Calculated properties

## Hf6C (P-31m), Rh as a dilute alloying solute
r²SCAN results
solution energy of Rh: 0.28 eV
enthalpy of solution of Rh at saturation: 2.19 eV
Rh solute misfit volume ΔV: -10.1 Å³